## Ni<sub>2</sub>PdHfSi<sub>4</sub> (space group Pm, monoclinic), uniaxially strained by +2.4% along [001], zero transverse strain
mBEEF results
density of states within about 0.2 eV of the Fermi level: 0.436 states/eV per atom

## ZrNbSiGe (space group Pmmm), -1% biaxial strain in the (100) plane
optB88-vdW results
theoretical band gap: 0.00 eV

## ZnAu<sub>2</sub>IrSc<sub>4</sub> (space group R-3m, rhombohedral)
DFT-r2SCAN results
volume: 18.5 Å³/atom

## Au<sub>5</sub>Pd<sub>4</sub> (space group I4/mmm, tetragonal)
DFT-PBEsol results
volume: 15.8 Å³/atom